Computed values

rev-vdW-DF2 predicts that NbH3Cp2 adsorbed on Si-terminated NbSi2(10-12) precovered with 4.9 I per nm² (A = 2.05 nm²) (remark: the surface itself rearranges) has a net Bader charge on the adsorbate of 0.00 e, a work function change on adsorption of -0.80 eV and a highest harmonic wavenumber of the adsorbate of 3169 cm-1.